DFT results

compound  symmetry  case  method  remark  result
reaction Ir(EtCp)(cod)* → Ir(cyclo[CH2CH2CHCHCH2CHCHCH])(EtCp)* + H* on Al/Ir-terminated IrAl(110) precovered with 4.5 Al per nm²  -  1.79 nm² cell, cod: 1,5-cyclooctadiene  rev-vdW-DF2  this method missed its lab check on clean surfaces' barriers  ETS − EIS, with the adsorbed reactant as initial state 0.88 eV; TS energy vs. gas-phase reactant -1.92 eV
gas-phase dissociation HfPh(OMe)3⁺ (rearranged) → HfPh(OMe)2⁺ (rearranged) + OCH3  -  -  ωB97M-V//ωB97X-D3(BJ)  not checked against measurements  fragmentation energy at 0 K 3.10 eV
organosilicate glass (SiCOH) with one methyl group to three Si (modelled as Si30C10O55H30)  -  reaction Si-O + H2O → Si-OH + H-O of one molecule with one Si-O bond, at one 1.6 Å bond picked as typical, with the attacked Si bonded to 4 O, and the leaving O to 2 Si at an angle of 164° to the bond  r2SCAN+rVV10  not checked against measurements; the glass is a bond-switching model  encounter complex energy relative to the infinitely separated molecule and glass -0.41 eV
hydroxylated m-ZrO2(-111) slab with 4.5 bridge-bonded OH per nm² of surface  -  surface O atom (bonded to 2 Zr, and to Zr of the adsorbate; 0.4 Å below the adsorbate-free surface's top heavy atom) beside the adsorbed product of the step (O)2Zr(NMe2)2* + H2O → (O)2Zr(NMe2)(OH)* + HNMe2 (earlier: Zr(NMe2)4 binds at O-H and loses NMe2 as HNMe2, then the grafted group loses NMe2 as HNMe2 to another O-H), adsorbate coverage of 0.75 per nm²  PBEsol ΔSCF on r2SCAN+rVV10 geometries  its lab check passed, but had no case like this; the product may have lower forms  O 1s core ionization energy (relative to the vacuum level of the surface with no adsorbate, calibrated using one experimental peak) 534.42 eV; O 1s binding energy shift relative to the substrate peak -0.41 eV
reaction 5 TiSi(s) + Si2Cl6(g) → 7/2 TiSi2(s) + 3/2 TiCl4(g)  -  -  optB88-vdW//rev-vdW-DF2  this method missed its lab check, putting depositions too far uphill  reaction energy without zero-point or thermal corrections -0.66 eV; Gibbs reaction energy at 200 °C, all gases at 1 bar each -1.17 eV; Gibbs reaction energy at 300 °C, all gases at 1 bar each -1.27 eV; Gibbs reaction energy at 400 °C, all gases at 1 bar each -1.36 eV
MgO  Fm-3m  recoiling O atom, bonded to 6 Mg, 184-atom cell at 0 K, kicked about 3° off [100], 3° from pointing at a bonded neighbour, on a line that passes 0.1 Å from the Mg atom 2.1 Å ahead  r2SCAN molecular dynamics  -  maximum kinetic energy of any atom other than the PKA at a recoil energy of 11.9 eV 6.2 eV; maximum kinetic energy of any atom other than the PKA at a recoil energy of 20.6 eV 12.4 eV; maximum kinetic energy of any atom other than the PKA at a recoil energy of 29.7 eV 19.2 eV; maximum kinetic energy of any atom other than the PKA at a recoil energy of 42.8 eV 29.5 eV; maximum kinetic energy of any atom other than the PKA at a recoil energy of 61.6 eV 44.3 eV; maximum kinetic energy of any atom other than the PKA at a recoil energy of 74 eV 54.3 eV
NiPdTe  No. 62  r2SCAN-optimized geometry with lattice parameters b < c < a  r2SCAN with spin–orbit coupling  -  ⟨vF⟩ 4.35 ×10⁵ m/s
CH3CCH/Ru(10-15)  -  -  rev-vdW-DF2  this method missed its lab check on binding energies  free energy of adsorption with harmonic vibrational contributions at 200 °C and 10 Pa -2.02 eV; free energy of adsorption with harmonic vibrational contributions at 300 °C and 10 Pa -1.76 eV; free energy of adsorption with harmonic vibrational contributions at 400 °C and 10 Pa -1.50 eV
trimethylsilylated α-cristobalite SiO2(101) (2.4 OSiMe3/nm², 2.4 OH/nm²)  -  N atom (in C4H12N2Sn, which has no bond to the surface; bonded to 2 C and Sn; one of 2 alike) of reacted Sn(NMe2)4 (split into C4H12N2Sn (with no bond to the surface), C2H6N (on Si) and C3H9N (with CH3 from the slab, with no bond to the surface)), adsorbate coverage of 0.61 per nm²  r2SCAN+rVV10  one of several forms of this termination; other products may be lower  interatomic distance between bonded N and C atoms 1.44 Å; interatomic distance between bonded N and Sn atoms 2.08 Å; height z (z = 0 at the top heavy atom of the adsorbate-free surface) 1.8 Å
HfO2  P42/nmc  interstitial Fe  DD-RSH-CAM  a lower state may be missing; a further charge may be stable; this method missed its lab check  most positive stable charge state 6 e; lowest thermodynamically stable charge state 0.00 e
Ta6 cluster on defective freestanding 1L-MoS2, with 1 of every 16 top-face S atoms missing  -  most favorable adsorption geometry found, cluster unreacted with the surface  HSE06+D3(BJ)//r2SCAN+rVV10  the same calculation in r2SCAN+rVV10 missed its lab check; each separated part has a vacancy of its own; rests on an intact structure that is metastable against reacting with the surface  Eb/n relative to isolated adatoms (positive = attractive) -0.46 eV; fragmentation energy into adsorbed clusters of 4 and 2 atoms 0.75 eV
an adlayer of chd on Al-terminated RuAl(100)  -  1.61 nm² cell, chd: 1,3-cyclohexadiene  r2SCAN+rVV10//rev-vdW-DF2  not checked against measurements  mean adsorption energy per adsorbate at 0.6 per nm² (negative values mean binding) -1.70 eV; mean adsorption energy per adsorbate at 1.2 per nm² (negative values mean binding) -1.75 eV; mean adsorption energy per adsorbate at 1.9 per nm² (negative values mean binding) -1.74 eV; mean adsorption energy per adsorbate at 2.5 per nm² (negative values mean binding) -1.75 eV
Si  -  C_i–Ga_Si center, q = 0, S = 1/2, approximately C_2v symmetry  PBEsol on HSE06 geometries  -  sum of C atomic spin populations 0.44 electrons; sum of Ga atomic spin populations 0.00 electrons; sum of Si atomic spin populations 0.56 electrons
H-capped In0.5Ga0.5P(001)-2×2  -  reaction Mg(C5H5)2(g) + H* → MgC5H5* + C5H6(g) (exchange with a surface group; the molecule's C atom bonds to the surface group's H atom, and the rest of the molecule stays on the surface) at a surface P atom, a single H on every dimer, surface cell of 1.28 nm²  r2SCAN+rVV10  not checked against measurements; one random arrangement of the alloy  E_ads of the unreacted molecule (negative = bound) -0.89 eV; E_rxn (separated products vs. separated reactants) 0.13 eV; reaction energy ΔE, separated reactants → adsorbed products (before desorption) -0.27 eV; desorption energy of the volatile product 0.41 eV
polar orthorhombic (Pca21) ZrO2 with La on 6.25% of the cation sites and Nb on 6.25% of the cation sites  -  stress-free, one Zr28La2Nb2O64 SQS, monodomain, 1 = long axis, 3 = polarization direction with fluorite as the nonpolar reference  DFT (LDA)  not checked against measurements  piezoelectric tensor component d33 -4.7 pm/V; piezoelectric tensor component d31 -1.3 pm/V; piezoelectric tensor component d32 -2.3 pm/V; piezoelectric tensor component d15 -2.2 pm/V; piezoelectric tensor component d24 10.6 pm/V; effective piezoelectric coefficient d33,f of a clamped film along c -6.01 pm/V
wurtzite ZnO  P63mc  Mg on Zn's site next to Sn on Zn's site, charge +2  DFT (r2SCAN)  -  net atomic charge from Bader analysis for one O atom 1.2 Å from the center of the defect -1.32 e; net atomic charge from Bader analysis for one O atom 2.0 Å from the center of the defect -1.36 e; O Bader charge averaged over 2 atoms located 2.6 Å from the center of the defect -1.26 e; Zn Bader charge averaged over 4 atoms located 2.9 Å from the center of the defect 1.27 e; O Bader charge averaged over 2 atoms located 3.1 Å from the center of the defect -1.36 e; net atomic charge from Bader analysis for one O atom 3.4 Å from the center of the defect -1.26 e
low-density a-InGaZnO4 (ρ = 4.75 g/cm³)  -  O atom (neighbours In at 2.09 Å (which has 5 O), In at 2.14 Å (5 O), In at 2.22 Å (5 O), In at 2.32 Å (5 O); 2.66 Å from the defect) at an O vacancy (charge +2; the missing O was bonded to 3 In; nearest metals In at 2.3 Å, In at 2.5 Å, In at 2.7 Å, Ga at 3.2 Å and Ga at 3.6 Å), broadening of 1 eV, energy axis shifted so the ZnO peak matches experiment  LAK with a full core hole on r2SCAN geometries  such values missed their lab check; a learned potential made the glass  leading-edge position of the O K-edge XAS at σ_abs = 0.25 Mb 531.31 eV; centroid energy of the O K-edge absorption spectrum between 528 and 548 eV 538.23 eV; energy position of peak 1 of 2 in the O K-edge X-ray absorption near-edge structure 532.4 eV; E_peak (O K-edge XAS, 2nd of 2 peaks) 538.6 eV
AlN:Zn,Ta (8.33 and 4.17 cat%, respectively), layered hexagonal structure with the layers fixed flat  -  relaxed lattice parameters and positions (zero stress), one Al42Zn4Ta2N48 SQS, no configurational averaging  DFT-PBEsol  not checked against measurements  a-axis length 3.324 Å; c-axis lattice constant 4.209 Å
hydroxylated α-Al2O3(0001) with 15.3 bridging OH/nm², after substitution of 15.3 OH/nm² by Cl  -  periodic surface cell, 1.37 nm² in area  HSE06//r2SCAN+rVV10  a rebuilt layer, which a real surface needn't reach  E_VBM − E_vac of the slab -8.42 eV; vacuum-aligned CBM energy of the slab -2.65 eV
one hydrogen atom adsorbed on the bare (001) face of β-phase Mo2N  -  -  RPBE  the same calculation in r2SCAN+rVV10 missed its lab check on barriers  adatom migration barrier for hopping in the most favorable direction 0.296 eV; surface migration energy by the hopping mechanism, second easiest direction 0.305 eV
wurtzite GaN doped with 29.2% Sc on the cation sites  -  relaxed lattice parameters and positions (zero stress), one Ga34Sc14N48 SQS, no configurational averaging  DFT-PBEsol  the same calculation in HSE06 missed its lab check  calculated band gap (counting any defect levels) 2.47 eV
H-passivated Ge(100)-(2×1), each dimer atom bonded to one H  -  reaction Ge-H* + MoO2Cl2 → Ge-Cl* + MoHO2Cl (ligand's swap with surface hydrogen), slab model with a 1.28 nm² lateral cell  rev-vdW-DF2//r2SCAN+rVV10  not checked against measurements  E_ads of the unreacted molecule (negative = bound) -0.38 eV; E_rxn (separated products vs. separated reactants) 0.61 eV; reaction energy ΔE, separated reactants → adsorbed products (before desorption) 0.21 eV; desorption energy of the volatile product 0.40 eV
rock-salt MgO supercell with 2 of its 16 Mg atoms replaced by Be  -  one quasi-random cell, (001) film at 0% biaxial strain, space group Cm, pseudocubic axes a ≤ b, single domain at 0 K and fixed strain  DFT-PBEsol  not checked against measurements; r2SCAN+rVV10 missed a lab check of how strain shifts anatase's soft mode; r2SCAN+rVV10 misses the rise in permittivity seen in real (Be,Mg)O films  through-thickness polarization induced by a 1 MV/cm field (polarity with the stronger response) 0.81 μC/cm2; out-of-plane Wst at 1 MV/cm (softer field polarity) 0.41 J/cm³
amorphous phase of In-Ga-Zn-O with 5:1:6 cation stoichiometry  -  random atom, defectless  HSE06 ΔSCF on r2SCAN geometries  not checked against measurements; a learned potential made the glass  average O 1s binding energy shift of 32 sites with respect to the O average in the defect-free film -0.04 eV; O 1s core-level binding energy shift relative to the O average in the defect-free film (minimum over 32 sites) -0.76 eV; O 1s chemical shift with respect to the average O 1s binding energy in the defect-free film, highest of 32 sites 0.97 eV; 1-standard-deviation spread of the O 1s XPS chemical shift over 32 sites 0.34 eV; site-averaged oxygen 1s core-electron binding energy shift (ΔCEBE) for the 5 sites bonded to 2 indium and 2 zinc atoms, relative to the oxygen mean in the defect-free film -0.05 eV; site-averaged oxygen 1s core-electron binding energy shift (ΔCEBE) for the 5 sites bonded to 3 indium and 1 zinc atoms, relative to the oxygen mean in the defect-free film -0.15 eV